First-principles data

At the transition-state theory on optB88-vdW//r2SCAN+rVV10 level, H2O adsorbed on a full inhibitor layer of trimethoxy(phenyl)silane (bound by SiPh(OMe)3 + H* → SiC8H11O2* + CH4O; 2.5 per nm²) on amorphous HfO₂ surface bearing 6.7 OH groups per nm² (1.19 nm² cell) (remark: r2SCAN+rVV10 missed its lab check on layers' densities and losses; one patch of a glass that a learned potential made) shows an activation energy for molecular desorption from the Arrhenius equation at 250 °C of 0.53 eV, a base-10 logarithm of the rate constant for desorption of the intact molecule in s⁻¹ at 150 °C of 10.1, a base-10 logarithm of the rate constant for desorption of the intact molecule in s⁻¹ at 250 °C of 11.4, a base-10 logarithm of the rate constant for desorption of the intact molecule in s⁻¹ at 350 °C of 12.2 and a base-10 logarithm of the rate constant for desorption of the intact molecule in s⁻¹ at 450 °C of 12.8.